Calculations on cubic CeZr3O8 (Pm-3m) with DFT (r2SCAN) (remark: doubtful: it includes the strain energy of another functional's geometry) yield an energy of mixing from CeO2 and ZrO2 in the Fm-3m structure of 35.86 meV/atom.
Calculations on cubic Ce3ZrO8 (Pm-3m) with DFT (PBE) (remark: doubtful: it includes the strain energy of another functional's geometry) yield an energy of mixing from CeO2 and ZrO2 in the Fm-3m structure of 31.66 meV/atom.